At the r²SCAN level, Cr3VC4 (Pmmm) shows a density of states N(E) averaged over approximately EF ± 0.2 eV of 0.569 states/eV per atom, a spin polarisation near the Fermi level of 53.70 % and a largest local spin magnetic moment μ_spin of 1.850 μB.